First-principles data

ordered Mg2In0.5Ga0.5AsN4 [Pm, monoclinic] by DFT-HSE06 → calculated minimum direct energy gap 3.301 eV